Computed values

CuAu-ordered Ga2PAs (P-4m2) (+1% biaxial strain in the (100) plane) was studied in HSE06@PBE, where its calculated minimum direct band gap equals 1.384 eV. In the lab, GaP0.5As0.5 (alloy, F-43m) shows a smallest direct gap of 2.04 eV (polycrystal, 1e+17 carriers per cm³, 300 K, electroreflectance).